DFT results

We ran DFT (PBEsol) on Si6Ge2CSn3 [Cm] (remark: doubtful: the cell and its end members may not have kept one structure) and found that its ΔH_mix relative to Si2GeSn (Cm) and Si2CSn (Cm) is 126.8 meV per atom.